DFT results

Crystal; Space group; Theory; Remark; Result
inverse perovskite Er3InN; -; DFT-r2SCAN; -; "electron occupation of the 2p subshell per nitrogen atom 4.1; normalized first moment of the occupied N 2p projected density of states about E_F -4.23 eV"
Li3TlRh2O6; No. 12; DFT-r2SCAN; -; "V_zz(Tl) 14.2 ×10²¹ V/m²; asymmetry parameter η of the Tl EFG tensor 0.02; V_zz(Rh) 0.44 ×10²¹ V/m²; asymmetry parameter η of the Rh EFG tensor 0.76"
NbPd4Zn5; P4/mmm; DFT-r2SCAN; -; "V_zz(Nb) 7.01 ×10²¹ V/m²; asymmetry parameter η of the Nb EFG tensor 0.00; abs(C_Q) for Nb 54.2 MHz; highest pure quadrupole resonance frequency of niobium 9.04 MHz"
Sc4PdCu2In; R-3m; DFT-r2SCAN; -; "unscreened Drude plasma frequency ħω_p 4.42 eV; lowest unscreened intraband plasma energy over electric-field directions 4.09 eV; lowest plasmon energy 12.72 eV; Q_LSP (−ε′/ε″) at 633 nm 0.01; opaque-surface solar absorptance α_sol 45 %; VLT (10 nm film) 40 %"
TiPdAg; No. 107; DFT-r2SCAN; -; mean atomic volume 16 Å^3/atom
Cu2Te2O5Cl2; P-4; r2SCAN shifted to the HSE06 gap; -; "ordinary refractive index at 589 nm 2.00; n_c(589 nm) 2.14"
RbVO2(SO4)·3H2O; No. 4; DFT-r2SCAN; -; "electron occupation of the 3p subshell per sulfur atom 1.2; S 3p-band center vs. VBM (occupied states) -5.94 eV; electron occupation of the 2p subshell per oxygen atom 4.9; O 2p-band center vs. VBM (occupied states) -2.65 eV"
ScMg5Pd6; P2/m; DFT-r2SCAN; -; "real part of the dielectric constant at a wavelength of 633 nm -8.9; ε_2 at 633 nm 11"
ordered TeIBr; No. 1; r2SCAN+rVV10; -; electron band mass 0.55 m0
MnMoS4 (manganese tetrathiomolybdate); No. 35; r2SCAN+rVV10; elastically unstable; "elastic constant C44 -6.4 GPa; elastic constant C55 55.2 GPa; elastic constant C66 23.4 GPa"
Ho4OsBr4; No. 15; r2SCAN+rVV10; -; mean atomic volume 28 Å^3/atom
Y2CoPdAl4; Amm2; DFT-r2SCAN; -; "elastic constant C11 154 GPa; elastic constant C12 86.2 GPa; elastic constant C13 57.3 GPa; elastic constant C22 174 GPa; elastic constant C23 66.6 GPa; elastic constant C33 123 GPa"
S2BrCl; P1; r2SCAN+rVV10; -; mean atomic volume 30 Å^3/atom
V5P3; P63/mcm; DFT-r2SCAN; -; "ω_p 2.58 eV; RMS Fermi velocity 2.00 ×10⁵ m/s; ρλ 16.8 ×10⁻¹⁶ Ω m²; plasma frequency along the direction where it is lowest 2.39 eV; max. plasma freq. 2.92 eV; best-axis ρλ 14.2 ×10⁻¹⁶ Ω m²"
La7Ir3; P63mc; DFT-r2SCAN; -; "real part of the dielectric constant at a wavelength of 633 nm -4.2; ε_2 at 633 nm 15"
Sr2PaNpO6; P21/c; r2SCAN+U; -; saturation magnetisation μ_0M_s 0.29 T